Simulation summary

| Compound | Symmetry | Theory | Remark | Formation energy referenced to the R-3 phases of Mo2TiTe6 and Zr2TiTe6 [meV per atom] |
|---|---|---|---|---|
| zirconium molybdenum titanium telluride ZrMoTiTe6 | R3, no. 146 | r2SCAN+rVV10 | doubtful: the cell and its end members may not have kept one structure | 2.701 |